Within r²SCAN, B6Ca3Ge2O18Sn (P-1) is found to have a density of 3.94 g/cm³, an energy above competing phases of 11 meV/atom and a cohesive energy of 6.12 eV/atom.

Al8BaBe4CsLaMg4N16Sr (I-4) was studied in r²SCAN, where its net magnetic moment equals 0.00 μB/atom.

Within r²SCAN, HfMoTi (P3m1) is found to have a density of 9.99 g/cm³, an energy above competing phases of 85 meV/atom, a cohesive energy of 5.57 eV/atom and a states at Fermi level of 0.86 per eV per atom.

Within HSE06, cesium strontium iodide (CsSrI3) (Cmcm) is found to have a calculated least direct gap of 4.91 eV.